Q: What does r2SCAN+D3(BJ) give for Sc substituting for Zr in ZrPt2Se4Te2 (P3m1) (1 in 4)?
A: The a-axis lattice constant is 3.828 Å, the c-axis lattice parameter is 16.77 Å, the avg. dopant–NN distance (6 neighbors) is 2.782 Å and the volumetric strain based on volume per atom is -0.748 %.